B2 TiCo (#221), (110) plane strained biaxially by +2%; DFT-HSE06 (remark: doubtful); total magnetic moment per atom 0.46 μ_B/atom